Computed values

compound, system, functional, remark, result
As2Se3 in the amorphous state, "reaction As-As + H2 → As-H + H-As of one molecule with one As-As bond, one 2.54 Å target bond screened for a low TS, attacked As coordinated by 2 Se and 1 As, leaving As coordinated by 2 Se and 1 As at 84° and 99° to the bond", r²SCAN on r²SCAN+rVV10 geometries, the same calculation in r2SCAN+rVV10 missed its lab check on reaction energies; a learned potential made the glass, "reaction energy (from the free gas and the empty glass, negative if favourable) 0.83 eV"
the reaction HCOOH* → COOH* + H* on Rh(111) precovered with 9.9 F per nm², 1.01 nm² cell, optB88-vdW//rev-vdW-DF2, not checked against measurements, reaction energy (each species adsorbed separately) 0.39 eV
Cl-terminated Ge(001)-(2×1), "reaction P(SiH3)3(g) + Cl* → P(SiH3)2* + SiH3Cl(g) (exchange with a surface group; the two bonds swap partners) at a surface Ge atom, 2.56 nm² slab cell", ωB97M-V//r²SCAN+rVV10 with a CCSD(T) cluster correction, not checked against measurements, "reaction energy (from the separated reactants to the separated products) -0.83 eV; reaction energy (from the separated reactants to the adsorbed products, before desorption) -0.80 eV"
the reaction SiH2Cl2* → SiH2Cl* + Cl* on Si-terminated CoSi2(111) precovered with 5.4 Co per nm², 1.12 nm² cell, rev-vdW-DF2, not checked against measurements; an adsorbed state may be short-lived; it may split as it lands, reaction energy (each species adsorbed separately) -0.35 eV
"chlorinated rutile TiO2(110), with 2.6 terminal Cl and 2.6 bridging Cl per nm²", "etch step *TiCl2 + *O + HF(g) + H2O(g) → *TiCl2-F + *O-H + H2O(g), where F is shared with Ti (HF splitting its H-F bond over TiCl2 and O, with H2O as the proton's relay), at a site where one Ti atom starts bonded to O at 1.83, O at 1.84, O at 1.96, O at 2.01, Cl at 2.47, Cl at 2.50 Å, 1.15 nm² cell", rev-vdW-DF2//r²SCAN+rVV10, not checked against measurements; includes the strain of a crowded layer; other bonds change too; sensitive to the slab's thickness; the product isn't quite the equation's, "reaction energy (from the separated reactants to the separated products) -0.45 eV; reaction energy (from the separated reactants to the adsorbed products, before desorption) -1.23 eV; desorption energy of the gaseous product 0.78 eV"
Si(001) 2x1 (rest of the surface covered with Cl), "reaction I* + H* → HI(g) (recombinative desorption) at the two atoms of one dimer (Ge-I and Ge-H), periodic cell with a 2.36 nm² cross section", rev-vdW-DF2//r²SCAN+rVV10, not checked against measurements, "reaction energy (to the separated products) 2.10 eV; reaction energy (to the adsorbed products, before desorption) 1.30 eV; desorption energy of the gaseous product 0.79 eV"
the reaction Hf(MeCp)* → Hf* + (MeCp)* on Si-terminated HfSi(210) (axes b < c < a), -, rev-vdW-DF2, this method puts whole depositions too far uphill, reaction energy (each species adsorbed separately) 1.47 eV
hydroxylated monoclinic-phase HfO2(001) at 7.6 bridging OH per nm², "reaction O-H* + O-AlMe(OiPr)* → (O)2Al(OiPr)* + CH4 (later ligand exchange; following O-H* + AlMe2(OiPr) → O-AlMe(OiPr)* + CH4; the grafted Al is bonded to two O and one OH of the surface), periodic cell with a 1.06 nm² cross section", RPBE//r²SCAN+rVV10, not checked against measurements, "reaction energy (to the separated products) -0.32 eV; reaction energy (to the adsorbed products, before desorption) -0.17 eV; desorption energy of the gaseous product -0.15 eV"
elementary step CH3CHNCH3* + * → CH3CNCH3* + H* on NiAl(100) with Al termination, -, rev-vdW-DF2, not checked against measurements, reaction energy (each species adsorbed separately) -0.19 eV
β-Si3N4(0001) slab capped with 6.0 NH2/nm² and 6.0 NH/nm², "etch step (*N)2(*NH)Si(SH) + HF(g) → (*N)2SiF(SH) + *NH2 (HF breaking the Si-N back bond (to *NH)), periodic slab with a lateral area of 1.50 nm²", HSE06-D3(BJ)//r²SCAN+rVV10 with a ωB97M-V cluster correction, not checked against measurements; the path runs on past a lower adduct, reaction energy (from the separated reactants to the product) 1.42 eV
reaction CH3OH* → CH3* + OH* on Ru(0001) precovered with 1.3 hfac per nm², "1.59 nm² cell, hfac: hexafluoroacetylacetonate", optB88-vdW//rev-vdW-DF2, not checked against measurements, reaction energy (each species adsorbed separately) -0.63 eV
Hf2Si2O5N2 in the amorphous state, "reaction Hf-O + HBr → Hf-Br + H-O of one molecule with one Hf-O bond, one representative 2.27 Å bond, attacked Hf coordinated by 5 O and 2 N, leaving O by 3 Hf at 101° and 106° to that bond", r²SCAN+rVV10, this method missed its lab check on reaction energies; a learned potential made the glass; other bonds change too; the search is unsure in glasses with a metal; the molecule falls apart with no barrier; the attacked bond doesn't fully break, "reaction energy (from the free gas and the empty glass, negative if favourable) 2.04 eV"
elementary step CH2OH* + * → HCHO* + H* on Ir(100), -, optB88-vdW//rev-vdW-DF2, not checked against measurements, reaction energy (each species adsorbed separately) -0.26 eV
decomposition of HCOOH* to CHOH* + O* over Mo(321) in the presence of coadsorbed cyclopentadienyl (Cp) at 2.4 nm⁻², simulation cell of 1.67 nm² in the surface plane, rev-vdW-DF2, not checked against measurements; the layer has a lower arrangement that the search missed, reaction energy (each species adsorbed separately) -1.15 eV
SrTiO3 in the amorphous state, "reaction Sr-O + HCl → Sr-Cl + H-O of one molecule with one Sr-O bond, for cleavage of one typical Sr–O bond of length 2.48 Å, Sr center bound to 6 O, departing O bound to 1 Ti and 3 Sr, angles at O of 99°, 110° and 149° to the bond", r²SCAN+rVV10, this method missed its lab check on reaction energies; a learned potential made the glass; other bonds change too; the search is unsure in glasses with a metal; the molecule falls apart with no barrier; the attacked bond doesn't fully break, "reaction energy (from the free gas and the empty glass, negative if favourable) -0.37 eV"
the reaction Al(CH3CH(CH2)CH3)(CH2CHCH2)* → Al(CH2CHCH2)* + CH3CH(CH2)CH3* on Al-terminated Ni2Al3(10-11), -, r²SCAN+rVV10//rev-vdW-DF2, this method puts whole depositions too far uphill, reaction energy (each species adsorbed separately) -0.12 eV
bare Ta(110) facet, "reaction WCl5 → WCl4* + Cl* (dissociative adsorption), 1.23 nm² slab cell", RPBE//r²SCAN+rVV10, not checked against measurements; other bonds change too, reaction energy (from the separated reactants to the product) -6.66 eV
the reaction Al(N(CH3)2)3Cl* → Al(N(CH3)2)3* + Cl* on Al-terminated D023-ZrAl3(110), -, r²SCAN+rVV10//rev-vdW-DF2, this method puts whole depositions too far uphill, reaction energy (each species adsorbed separately) -0.39 eV
reaction CHCHC* → CHC* + CH* on Ru/Si-terminated CsCl-type RuSi(110) precovered with 14.4 Si per nm², simulation cell of 0.97 nm² in the surface plane, optB88-vdW//rev-vdW-DF2, "not checked against measurements; the surface itself rearranges; an adsorbed state may be short-lived; the products may have a lower form, or attract", reaction energy (each species adsorbed separately) -0.11 eV
WO3 in the amorphous state, "reaction W-O + H2O → W-OH + H-O of one molecule with one W-O bond, at one W–O–W linkage of 122°, 1.84 Å breaking bond selected for a low-energy final state, target W bonded to 4 O, leaving O to 2 W", PBE0-D3(BJ) on r²SCAN+rVV10 geometries, "the same calculation in r2SCAN+rVV10 missed its lab check on reaction energies; a learned potential made the glass; its cells are open ones, with large voids; the search is unsure in glasses with a metal", "reaction energy (from the free gas and the empty glass, negative if favourable) -1.30 eV"
bare GaP(110), "etch step ClF3(g) → Cl (on 1 P) + F (on 1 Ga and 1 P) + 2 F (each on 1 Ga), with the surface's Ga-P parted (ClF3 breaking its Cl-F bond), 1.25 nm² cell", rev-vdW-DF2//r²SCAN+rVV10, not checked against measurements, reaction energy (from the separated reactants to the product) -7.56 eV
"Si2N2O (amorphous, surface groups per nm²: 1.7 NH2, 3.4 OH, 3.4 NH)", "etch step (*O)SiF3 + HF(g) + HF(g) → *OH + HF(g) + SiF4(g) (HF breaking the last Si-O back bond, with a second HF as the proton's relay; once the site has reacted with 2 HF; the site also has a dative bond to *NH2), at the Si coordinated before reaction to three F (1.64, 1.64, 1.67 Å), one N (1.75 Å) and one O (1.77 Å), the 1.77 Å bond breaking, 1.18 nm² cell", RPBE//r²SCAN+rVV10, "not checked against measurements; its edge-sharing tetrahedra may be unusually reactive; one patch of a glass that a learned potential made; one site of one small amorphous model; the by-product is still bonded; the reference surface relaxed to a lower form; the surface is metastable, as it has a lower form", "reaction energy (from the separated reactants to the adsorbed products, before desorption) -0.74 eV; desorption energy of both gaseous products -0.51 eV"
otherwise clean InP(110) surface, "reaction In(CH3)2* → InCH3* + CH3* (decomposition of an adsorbed fragment; the group's CH3 moves to a surface In atom that is bonded to its site, and its In atom bonds to a surface In atom that is bonded to its site) at two bonded surface atoms (In-CH3 and P-In(CH3)2), 1.47 nm² slab cell", HSE06-D3(BJ)//r²SCAN+rVV10, not checked against measurements; the surface rearranged as it relaxed, reaction energy 0.06 eV
CuCl(110), "ligand transfer Cl* + Al(CH3)3 → CH3* + AlCl(CH3)2, which hands CH3 to a top Cu atom (originally bonded to 3 Cl), 1.60 nm² cell", rev-vdW-DF2//r²SCAN+rVV10, "not checked against measurements; the product has a lower form; the whole slab distorted, so it may not be the real surface", reaction energy (from the separated reactants to the separated products) 0.48 eV